DFT results

1. Sb2OS2 [P4/nmm, #129]: HSE06+D3(BJ) calculated band gap 0.46 eV
2. BaAgCuSeS [C2/m, #12]: HSE06 average Se nearest-neighbor distance 2.288 angstrom, average S nearest-neighbor distance 2.182 angstrom
3. MgTiZn [P4/nmm, #129], Cu at the Mg position, 1 of 8 replaced: PBEsol substitution energy 0.14 eV
4. ScMnGe(100) slab [P4/nmm, #129], film thickness 9.5 Å: vdW-DF2 WF 3.65 eV
5. Bi2Sb2SeTe5 [C2/m, #12], neutral F at an interstitial site, supercell size: 30 atoms, reference: pure elements: r2SCAN+D3(BJ) (remark: doubtful: it includes the strain energy of another functional's geometry) defect formation enthalpy ΔHf -2.18 eV
6. Ta5Fe(110) slab [P4/mmm, #123], film thickness 4.5 Å: vdW-DF-cx WF 4.10 eV
7. RhPt4 [R-3m, #166], Pd at the Pt position (next to 12 Pt), 1 of 28 replaced: r2SCAN substitution energy -0.13 eV
8. Li3Tl [Fm-3m, #225], neutral Li monovacancy (next to 8 Li), 32-site supercell, μ_Li at the Li-rich limit: PBEsol defect formation enthalpy ΔHf 0.84 eV
9. delafossite CuAlO2(11-20) slab [R-3m, #166], film thickness 8.5 Å: r2SCAN E_vac − E_VBM 4.66 eV
10. Y3ScO6 [R-3, #148], La at the Y position, 1 of 12 replaced: B3LYP calculated largest energy gap near the Fermi level 6.397 eV, calculated occupied-unoccupied gap 6.397 eV
11. Hf2Se3Te [C2/m], I substituting for Te, 1 in 4: r2SCAN+D3(BJ) a 26.62 angstrom, lattice parameter b 3.789 angstrom, lattice parameter c 6.566 angstrom, doped-site bond distance d_avg, averaged over the 3 nearest neighbours 2.948 angstrom, change in cell volume per atom -0.219 %
12. Mg2STe(11-20) slab [R3m, #160], film thickness 12.8 Å: PBEsol+SOC E_vac − E_VBM 5.40 eV
13. Fe3Pt2(001) slab [I4/mmm, #139], film thickness 9.2 Å: TM density of states within about 0.2 eV of the Fermi energy 1.095 states/eV per atom, near-EF spin polarization -67.97 %, largest local magnetic moment (spin contribution) 3.105 μ_B
14. Y3RhIn2Al3 [P-62m, #189]: r2SCAN formation energy -0.75 eV/atom
15. Co3Pt2Al(110) slab [P4/mmm, #123], film thickness 7.6 Å: r2SCAN density of states within about 0.2 eV of the Fermi energy 0.594 states/eV per atom, near-EF spin polarization -42.21 %, largest local magnetic moment (spin contribution) 2.280 μ_B
16. HfNbCN [P3m1], Mo substituting for Hf (next to 6 N), 12.5% Mo: SOGGA density of states within about 0.4 eV of the Fermi energy 0.339 states/eV per atom